According to r2SCAN, CsRh2As2 [I4/mmm] has a ρ(300 K) for 8 nm × 8 nm wire from r2SCAN of 32.3 μΩ cm.